First-principles data

Task: estimate the PBEsol result for Pd2NiSn4 (space group R-3m) (+4.5% uniaxial strain along [1-100], other dimensions held).
Answer: density of states within about 0.2 eV of the Fermi level 0.398 states/eV per atom, energy relative to the unstrained cell 17.40 meV/atom and uniaxial stress, positive in tension 5.887 GPa

Task: estimate the BEEF-vdW result for Ti2PdNiSi4 (space group Pm) (-1.2% [010] uniaxial strain).
Answer: volume 14 Å³ per atom

Task: estimate the MACE-MPA-0 (machine-learned potential) result for TaRh6Al5 (space group Cmmm) (remark: doubtful: the cell is unstable against strain in DFT).
Answer: bulk modulus 213 GPa

Task: estimate the GW (G0W0@HSE06) result for CrAl (space group Fd-3m) (+3% (110) biaxial strain).
Answer: calculated band gap 0.7 eV

Task: estimate the r²SCAN result for ordered SnS0.2Te0.8 (space group R-3m) (-1% (10-10) biaxial strain).
Answer: lattice constant a 4.448 Å, lattice constant c 53.45 Å, density 6.237 g/cm³, mean distance to the nearest neighbour 3.089 Å, shortest distance from S to its first shell of neighbours 2.937 Å and longest distance from S to its first shell of neighbours 2.981 Å

Task: estimate the HSE06 result for TiMoS2Te2 (space group P-6m2).
Answer: net moment 0.0 μB per atom

Q: What does PBEsol give for Ca2RuBiO6 (space group C2/m)?
A: The energy of formation is -1.9 eV per atom.

Q: What does MS0 give for beta-Ge3N4 (space group P63/m) (+2.4% shear strain between [1-100] and [11-20])?
A: The calculated smallest direct gap is 2.625 eV.